First-principles data

InAlS₃ (space group R3c, no. 161), V_{Al}⁰, 30-atom simulation cell, with respect to the elemental phases by PET-OMAD-S+D3(BJ) (machine-learned potential) -> energy of formation 5.75 eV
ordered CuGaS₀.₅Se₁.₅ (space group C2, no. 5), V_{Se}⁰ (site 1 of 2), 32-atom simulation cell, with respect to the elemental phases by rSCAN (remark: doubtful: it includes the strain energy of another functional's geometry) -> energy of formation 2.85 eV
Zn2SSe (space group P3m1), neutral Se vacancy (site 2 of 3), 36-atom cell, from the pure elements by PBEsol -> energy of formation 3.32 eV
ilmenite-type ZnGeO₃, V_{Zn}⁰, 40-atom simulation cell, with respect to the elemental phases by r2SCAN -> energy of formation 6.71 eV
Cu₂GaBSe₄ (space group I-4, no. 82), Oᵢ⁰, 32-atom simulation cell, with respect to the elemental phases by MACE-MPA-0 (machine-learned potential) -> energy of formation -1.28 eV
gamma-InSe (space group R3m), neutral In-on-Se antisite (site 2 of 2), 28-atom cell, In-rich by r²SCAN+rVV10 (remark: doubtful: it includes the strain energy of another functional's geometry) -> energy of formation 1.88 eV
CuHfTiSb3 (space group Pmm2), neutral Cu interstitial, 24-atom cell, from the pure elements by SevenNet-0 (machine-learned potential) -> energy of formation 0.45 eV
Ca₂NF (space group R-3m, no. 166), V_{N}⁰, 28-atom simulation cell, with respect to the elemental phases by PBE+D3(BJ) (remark: doubtful: it includes the strain energy of another functional's geometry) -> energy of formation 3.73 eV
ordered In₀.₂₅Ga₀.₇₅As₀.₅P₀.₅ (space group Pm, no. 6), Ga_{In}⁰ (next to 4 As), 32-atom simulation cell, with respect to the elemental phases by PBEsol -> energy of formation -0.39 eV
Ca₃SnH₂ (space group Cmcm, no. 63), V_{Ca}⁰ (4-fold site), 24-atom simulation cell, with respect to the elemental phases by PBEsol -> energy of formation 3.47 eV
ordered Sn₀.₅Si₀.₅O₂ (space group P-42₁m, no. 113), V_{Sn}⁰, 24-atom simulation cell, with respect to the elemental phases by PET-OMat-S (machine-learned potential) -> energy of formation 9.49 eV
PtCu3Al6 (space group P3m1), neutral Al-on-Cu antisite (site 2 of 3), 30-atom cell, from the pure elements by PBEsol -> energy of formation 1.49 eV